Calculated properties

[DD-r²SCAN + one-dimensional multiphonon theory with HSE06 coupling] wurtzite GaN in P63mc, Mn on Ga's site next to a vacancy of N, net spin 4 μB at charge +3 and 3 μB at charge +2 (remark: a lower electronic state was found; the repulsion is overstated; such values missed their lab check badly, and real capture can be far faster): direct multiphonon capture cross-section at 300 K (hole capture at charge +2) = 3.4e-19 cm²
[DD-r²SCAN + one-dimensional multiphonon theory with HSE06 coupling] wurtzite zinc oxide in P63mc, no. 186, P_{O} center, net magnetization 1 μB (q = +4), 0 μB (q = +3) (remark: it has rearranged away from the named sites; one charge is never the lowest (negative U); the same atoms are lower as another defect; an unsure charge correction; one vibration describes it poorly; the repulsion is overstated; such values missed their lab check badly, and real capture can be far faster): direct multiphonon capture cross-section at 300 K (hole capture at charge +3) = 5.8e-23 cm²